[r2SCAN with HSE06 band edges] Mg6Se5S (C2/m), native Mg interstitial (remark: further charges may be stable): 0–0 transition energy for hole capture starting from charge state +1 = 2.61 eV, Franck–Condon shift for hole capture at charge +1 = 0.66 eV, average vibrational quantum for hole capture by a center of charge +1 = 28 meV, lower-bound estimate of the Huang–Rhys parameter S for hole trapping in charge state +1 = 23.7, classical hole capture barrier (q = +1) = 1.43 eV, PL peak position for radiative hole capture by the +1 charge state = 1.94 eV
[r2SCAN] α-SrSi2(110), outermost layer 2 Si, subsurface SrSi2: average surface stress (fxx + fyy)/2 (positive in tension) = 1.1 N/m
[r2SCAN+rVV10 with HSE06 band edges] Rb2GeS3 (C2/m), Al substituting for Ge, in the growth environment that most promotes this defect: formation energy at the VBM for charge state +1 = 0.39 eV, formation energy at the VBM for charge state 0 = 1.11 eV, formation energy at the VBM for charge state -1 = 2.09 eV
[r2SCAN with HSE06 band edges] cristobalite-type BPO4, B vacancy, in the growth environment that most promotes this defect (remark: further charges may be stable): defect formation energy E^f for a mid-gap Fermi level = 2.68 eV
[HSE06] NiS6F2 (C2/m), (11-1) surface, ending in 2 S over F, from the bulk band edges: E_vac − E_CBM = 3.68 eV
[HSE06] Na2Zn(OH)4 (P21/c), (10-1) surface, ending in NaO over H, from the bulk band edges: E_vac − E_CBM = 1.29 eV
[r2SCAN] RbCuO (rubidium copper oxide) (I4/mmm), neutral O vacancy, under oxygen-rich conditions: formation energy E_f = 4.29 eV
[r2SCAN with HSE06 band edges] K2Zn(H2P2O7)2·2H2O (P-1), Ba substituting for K, in the growth environment that most promotes this defect: defect formation energy E^f for a mid-gap Fermi level = 1.07 eV
[r2SCAN+rVV10 with HSE06 band edges] CuAlTe2 (I-42d), Al vacancy, in the growth that favours it most (remark: further charges may be stable): defect formation energy E^f for a mid-gap Fermi level = 0.51 eV
[r2SCAN] wurtz-stannite Cu2HgSiSe4, hole trapped by its own lattice distortion (remark: no self-trapped carrier was found): energy gain upon self-trapping = 0.00 eV
[CCSD(T) embedded in RPA+] orthorhombic Si2N2O, interstitial Ni diffusion, net charge 0 (remark: this method missed its lab check): Em along [0 0 1] = 0.61 eV
[r2SCAN+U+rVV10] Ni(OH)2 (P-3m1): single-layer thickness (outermost atoms, center to center) = 3.95 Å, relaxation strain of the exfoliated layer = -0.5 %, bulk interlayer spacing = 4.47 Å, shortest distance between atoms in adjacent layers = 1.88 Å
[r2SCAN+rVV10] LaScSb (I4/mmm), (101) surface, ending in half a plane of La over Sb: work function Φ = 3.24 eV
[r2SCAN+U] Ni3Mo2O8(SeO3) (P-1), (001) facet, outermost layer O, subsurface 2 O, from the bulk band edges: VBM depth below vacuum = 7.24 eV
[r2SCAN] SrAg2 (Imma), (101) surface, ending in 2 Ag over Sr: average surface stress (fxx + fyy)/2 (positive in tension) = 0.4 N/m
[HSE06] Ag2BeSnS4 (silver beryllium tin sulfide) (I-42m), (110) facet, outermost layer half a plane of Ag, subsurface S, from the bulk band edges: VBM depth below vacuum = 6.36 eV
[r2SCAN+rVV10 with HSE06 band edges] Sr2Ge2Se5 (P21/c), P substituting for Se, on the 4e position, fractional coordinates 0.1, 0.09, 0.94: (+1/−1) thermodynamic transition level above the valence band edge = 0.95 eV, (+1/−1) thermodynamic transition level below the conduction band edge = 1.19 eV
[HSE06] La3SbS6 (Cmc21), Sn substituting for Sb: (+1/−1) thermodynamic transition level above the valence band edge = 0.98 eV, (+1/−1) thermodynamic transition level below the conduction band edge = 1.01 eV
[HSE06] CdSe (cadmium selenide) (P63mc), (10-10) facet, outermost layer CdSe, subsurface Cd2Se2, from the bulk band edges: VBM depth below vacuum = 6.40 eV; vs observed: CdSe (wurtzite, P63mc): ionisation energy = 6.62 eV (photothreshold)
[r2SCAN] LaPd4Sb (lanthanum palladium antimonide) (Cmmm), (010) facet, outermost layer LaSb, subsurface Pd and, on the other side, outermost layer Pd, subsurface 2 Pd: mean E_surf = 1.10 J/m^2, mean direction-averaged surface stress (tensile positive) = 1.1 N/m
[r2SCAN] La(SO4)Cl (P21/c), (11-2) surface, ending in O over O: occupied surface-state energy referenced to the valence band top = 0.28 eV, energy separation of unfilled surface states below the conduction-band bottom = 0.17 eV, average surface stress (fxx + fyy)/2 (positive in tension) = 1.1 N/m
[r2SCAN+rVV10] C6H7BrN2O3Pb(100) (P21/c), outermost layer Br, subsurface H: γ_surf = 0.21 J/m^2
[r2SCAN] In5S7 (C2/m), (101) surface, ending in S over S and S: work function Φ = 5.08 eV
[r2SCAN+U] SmCoO3 perovskite(121), outermost layer 4 O, subsurface O (remark: 4f levels left out): occupied surface-state energy referenced to the valence band top = 0.58 eV, average surface stress (fxx + fyy)/2 (positive in tension) = 1.4 N/m